face-centered cubic palladium, substitutional Ga impurity (GaPd), on 1 of 27 sublattice sites
functional: RPBE
remark: doubtful: it includes the strain energy of another functional's geometry
ΔE_sub: -2.18 eV

calcium fluoride hydride (space group F4̄3m, no. 216), Y replacing Ca (YCa), on 1 of 8 sublattice sites
functional: WC
ΔE_sub: 1.23 eV

CGe₂Si₃ (space group Cm, no. 8), N replacing C (NC) (site 1 of 2), on 1 of 6 sublattice sites
functional: rev-vdW-DF2
remark: doubtful: it includes the strain energy of another functional's geometry
ΔE_sub: -1.43 eV

ullmannite-type PdSbSe, S replacing Se (SSe), on 1 of 8 sublattice sites
functional: PET-OMAD-S (machine-learned potential)
ΔE_sub: 0.01 eV

chalcopyrite zinc germanium diarsenide (space group I4̄2d, no. 122), Cd replacing Zn (CdZn), on 1 of 8 sublattice sites
functional: r²SCAN
ΔE_sub: 0.48 eV

ordered Hf₀.₅Zr₀.₅O₂ (space group Pban, no. 50), Y replacing Zr (YZr), on 1 of 4 sublattice sites
functional: PBEsol
remark: doubtful: it includes the strain energy of another functional's geometry
ΔE_sub: 2.12 eV

AgZr₃ (space group P4/mmm, no. 123), Pd replacing Ag (PdAg), -1% biaxial strain in the (001) plane, 1/8 doping
functional: PBEsol
ΔE_sub: -0.77 eV

AlBP₂ (space group P4̄m2, no. 115), Hg replacing Al (HgAl), on 1 of 8 sublattice sites
functional: PBE+D3
remark: doubtful: it includes the strain energy of another functional's geometry
ΔE_sub: 1.84 eV